Calculated properties

Calculations on YMg2Si2 [P4/mmm] with DFT-r2SCAN yield a calculated Eg of 0.00 eV.
Calculations on calcium copper sulfide (Ca₁₅CuS₁₆) [I4/mmm, #139] with DFT-HSE06 yield a calculated Eg of 1.56 eV.